An ordered monolayer of the thiol C12H10S (R-SH → RS* + ½ H2, R = biphenyl-4-yl) on clean nickel (111) surface (4.81 molecules/nm², 2 per cell) was studied in BEEF-vdW on rev-vdW-DF2 geometries (remark: not checked against measurements), where its reaction energy per molecule (from the uncoated surface and the gas, negative if favourable) equals -1.52 eV and its work function of the uncoated surface equals 5.27 eV.
An ordered monolayer of the phosphonic acid C10H6F17O3P (R-PO(OH)2 → RPO3H* + ½ H2, R = 1H,1H,2H,2H-perfluorodecyl) on clean cobalt (0001) surface (3.81 molecules/nm², 2 per cell) was studied in r2SCAN+rVV10 on rev-vdW-DF2 geometries (remark: not checked against measurements), where its reaction energy per molecule (from the uncoated surface and the gas, negative if favourable) equals -2.72 eV and its work function of the uncoated surface equals 5.12 eV.
Within rev-vdW-DF2, an ordered monolayer of the phosphonic acid C12H24F3O3P (R-PO(OH)2 → RPO3H* + H*, R = 12,12,12-trifluorododecyl, H* on a surface anion) on bare rutile SnO2(110) (3.11 molecules per nm², 2 per cell) (remark: not checked against measurements; sensitive to the slab's thickness; a proton has passed between the heads, so the equation gives their average form) is found to have a reaction energy per molecule (from the uncoated surface and the gas, negative if favourable) of -4.20 eV and a reaction energy per area (from the uncoated surface and the gas, negative if favourable) of -13.1 eV/nm².
An ordered monolayer of the thiol C2H6S (R-SH → RS* + ½ H2, R = ethyl) on clean (110) facet of RuAl (3.19 molecules/nm², 2 per cell) was studied in optB88-vdW on rev-vdW-DF2 geometries (remark: not checked against measurements; r2SCAN+rVV10's magnetism here may be an artefact), where its reaction energy per molecule (from the uncoated surface and the gas, negative if favourable) equals -2.15 eV.
An ordered monolayer of the phosphonic acid C11H26NO3P (R-PO(OH)2 → RPO3H* + H*, R = 11-aminoundecyl, H* on a surface anion) on clean alpha-Al2O3 (0001) (5.11 molecules/nm², 1 per cell) was studied in r2SCAN+rVV10 on rev-vdW-DF2 geometries (remark: not checked against measurements; protons moved, so the layer isn't quite the equation's product; includes a rearrangement of the surface), where its reaction energy per molecule (from the uncoated surface and the gas, negative if favourable) equals -4.67 eV.
An ordered monolayer of the carboxylic acid C13H26O2 (R-COOH → RCOO* + H*, R = dodecyl, H* on a surface anion) on bare tetragonal SrTiO3(001), TiO2-ended (4.95 molecules/nm², 3 per cell) was studied in optB88-vdW on rev-vdW-DF2 geometries (remark: not checked against measurements), where its reaction energy per molecule (from the uncoated surface and the gas, negative if favourable) equals -3.20 eV.
An ordered monolayer of the amine C4H11N (R-NH2 → RNH2*, R = butyl) on bare Ti(0001) (5.39 molecules per nm², 2 per cell) was studied in BEEF-vdW on rev-vdW-DF2 geometries (remark: not checked against measurements; r2SCAN+rVV10's magnetism here may be an artefact; without spin, though the layer may be magnetic), where its reaction energy per molecule (from the uncoated surface and the gas, negative if favourable) equals -0.97 eV.
Within BEEF-vdW on rev-vdW-DF2 geometries, an ordered monolayer of the carboxylic acid C9H18O2 (R-COOH → RCOO* + H*, R = octyl, H* on a surface anion) on clean (10-10) facet of GaN (3.04 molecules/nm², 1 per cell) (remark: not checked against measurements) is found to have a reaction energy per molecule (from the uncoated surface and the gas, negative if favourable) of -3.71 eV.
Within optB88-vdW on rev-vdW-DF2 geometries, an ordered monolayer of the phosphonic acid C6H7O3P (R-PO(OH)2 → RPO3H* + ½ H2, R = phenyl) on clean iridium (111) surface (5.24 molecules/nm², 2 per cell) (remark: not checked against measurements; a thicker slab probably binds a little more strongly) is found to have a reaction energy per molecule (from the uncoated surface and the gas, negative if favourable) of -1.75 eV.
Within r2SCAN+rVV10 on rev-vdW-DF2 geometries, an ordered monolayer of the alcohol C8H18O (R-OH → RO* + ½ H2, R = octyl) on bare Mo(110) (4.09 molecules per nm², 2 per cell) (remark: not checked against measurements) is found to have a reaction energy per molecule (from the uncoated surface and the gas, negative if favourable) of -2.39 eV and a work function of the uncoated surface of 4.77 eV.
An ordered monolayer of the amine C18H39N (R-NH2 → RNH2*, R = octadecyl) on adsorbate-free rutile-type GeO2(110) (4.2 molecules/nm², 3 per cell) was studied in BEEF-vdW on rev-vdW-DF2 geometries (remark: not checked against measurements; sensitive to the slab's thickness; not every molecule is bonded to the surface), where its reaction energy per molecule (from the uncoated surface and the gas, negative if favourable) equals -2.25 eV.
Within optB88-vdW on rev-vdW-DF2 geometries, an ordered monolayer of the phosphonic acid C8H19O3P (R-PO(OH)2 → RPO3* + H2, R = octyl) on clean silver (111) surface (4.63 molecules/nm², 1 per cell) (remark: not checked against measurements) is found to have a reaction energy per molecule (from the uncoated surface and the gas, negative if favourable) of -0.63 eV.
An ordered monolayer of the phosphonic acid C11H23O3P (R-PO(OH)2 → RPO3H* + ½ H2, R = undec-10-enyl) on clean aluminum (111) surface (4.84 molecules/nm², 1 per cell) was studied in r2SCAN+rVV10 on rev-vdW-DF2 geometries (remark: not checked against measurements; a thicker slab binds a little more weakly), where its reaction energy per molecule (from the uncoated surface and the gas, negative if favourable) equals -3.31 eV.
Within BEEF-vdW on rev-vdW-DF2 geometries, an ordered monolayer of the thiol C11H22S (R-SH → RS* + H*, R = undec-10-enyl, H* on a surface anion) on adsorbate-free rutile-type TiO2(110) (2.61 molecules/nm², 1 per cell) (remark: not checked against measurements; sensitive to the slab's thickness; protons moved, so the layer isn't quite the equation's product) is found to have a reaction energy per molecule (from the uncoated surface and the gas, negative if favourable) of -1.25 eV.
Within BEEF-vdW on rev-vdW-DF2 geometries, an ordered monolayer of the thiol C11H22S (R-SH → RS* + ½ H2, R = undec-10-enyl) on clean tantalum (110) surface (3.72 molecules/nm², 2 per cell) (remark: not checked against measurements) is found to have a reaction energy per molecule (from the uncoated surface and the gas, negative if favourable) of -3.24 eV and a work function of the uncoated surface of 5.00 eV.
Within r2SCAN+rVV10 on rev-vdW-DF2 geometries, an ordered monolayer of the phosphonic acid C12H27O3P (R-PO(OH)2 → RPO3H* + ½ H2, R = dodecyl) on clean niobium (110) surface (5.21 molecules/nm², 2 per cell) (remark: not checked against measurements) is found to have a reaction energy per molecule (from the uncoated surface and the gas, negative if favourable) of -4.20 eV and a work function of the uncoated surface of 4.67 eV.
An ordered monolayer of the alkene C10H20 (Ge-H* + R-CH=CH2 → Ge-CH2CH2R*, R = octyl) on hydrogen-terminated germanium (111) surface with a single hydrogen atom on every outermost germanium atom (3.61 molecules/nm², 1 per cell) was studied in r2SCAN+rVV10 on rev-vdW-DF2 geometries (remark: not checked against measurements), where its reaction energy per molecule (from the uncoated surface and the gas, negative if favourable) equals -2.04 eV.
Within rev-vdW-DF2, an ordered monolayer of the carboxylic acid C13H23F3O2 (R-COOH → RCOO* + H*, R = 12,12,12-trifluorododecyl, H* on a surface anion) on bare monoclinic HfO2(001) (3.79 molecules per nm², 1 per cell) (remark: not checked against measurements; the surface may rebuild to a lower form; includes a rearrangement of the surface) is found to have a reaction energy per molecule (from the uncoated surface and the gas, negative if favourable) of -3.39 eV and a reaction energy per area (from the uncoated surface and the gas, negative if favourable) of -12.8 eV/nm².
Within rev-vdW-DF2, an ordered monolayer of the thiol C12H26S (R-SH → RS* + ½ H2, R = dodecyl) on clean (110) facet of NiAl (4.33 molecules/nm², 1 per cell) (remark: not checked against measurements) is found to have a reaction energy per molecule (from the uncoated surface and the gas, negative if favourable) of -2.07 eV, a reaction energy per area (from the uncoated surface and the gas, negative if favourable) of -9.0 eV/nm² and a work function of the uncoated surface of 4.95 eV.
An ordered monolayer of the phosphonic acid C12H11O3P (R-PO(OH)2 → RPO3H* + ½ H2, R = biphenyl-4-yl) on clean gold (111) surface (3.92 molecules/nm², 2 per cell) was studied in BEEF-vdW on rev-vdW-DF2 geometries (remark: not checked against measurements; without the herringbone reconstruction), where its reaction energy per molecule (from the uncoated surface and the gas, negative if favourable) equals -0.44 eV and its work function of the uncoated surface equals 5.39 eV.
An ordered monolayer of the phosphonic acid C6H2F5O3P (R-PO(OH)2 → RPO3H* + ½ H2, R = pentafluorophenyl) on clean (100) facet of TiN (3.74 molecules/nm², 2 per cell) was studied in rev-vdW-DF2 (remark: not checked against measurements), where its reaction energy per molecule (from the uncoated surface and the gas, negative if favourable) equals -3.43 eV, its reaction energy per area (from the uncoated surface and the gas, negative if favourable) equals -12.8 eV/nm² and its work function of the uncoated surface equals 3.19 eV.
An ordered monolayer of the amine C18H39N (R-NH2 → RNH2*, R = octadecyl) on clean (10-10) facet of AlN (3.24 molecules/nm², 1 per cell) was studied in BEEF-vdW on rev-vdW-DF2 geometries (remark: not checked against measurements; protons moved, so the layer isn't quite the equation's product), where its reaction energy per molecule (from the uncoated surface and the gas, negative if favourable) equals -3.46 eV.
Within optB88-vdW on rev-vdW-DF2 geometries, an ordered monolayer of the thiol C6H6S (R-SH → RS* + ½ H2, R = phenyl) on bare Cu(110) (3.72 molecules per nm², 1 per cell) (remark: not checked against measurements; without the metal adatoms that real thiolates bind; a thicker slab binds a little more weakly) is found to have a reaction energy per molecule (from the uncoated surface and the gas, negative if favourable) of -1.94 eV.
An ordered monolayer of the carboxylic acid C7H6O2 (R-COOH → RCOO* + ½ H2, R = phenyl) on clean platinum (111) surface (3.75 molecules/nm², 1 per cell) was studied in r2SCAN+rVV10 on rev-vdW-DF2 geometries (remark: not checked against measurements), where its reaction energy per molecule (from the uncoated surface and the gas, negative if favourable) equals -0.68 eV and its work function of the uncoated surface equals 5.85 eV.